Simulation summary

r2SCAN run on In3Ga2As3Sb2 in Imm2, orthorhombic, -1.5% strain applied along the [010] axis finished: lattice constant a = 4.325 angstrom, b lattice parameter = 4.274 angstrom, unit-cell parameter c = 30.78 angstrom, volumetric mass density = 5.558 g/cm³, average nearest-neighbor distance ⟨dNN⟩ = 2.608 angstrom, smallest first-neighbour distance of gallium = 2.513 angstrom
r2SCAN run on CdHg2S2Se in R3m, rhombohedral, -0.75% equibiaxial strain in (0001) finished: lattice constant a = 4.217 angstrom, unit-cell parameter c = 31.39 angstrom, volumetric mass density = 6.767 g/cm³, average nearest-neighbor distance ⟨dNN⟩ = 2.572 angstrom, smallest first-neighbour distance of sulfur = 2.547 angstrom, longest S–X distance (X = first-shell neighbor) = 2.578 angstrom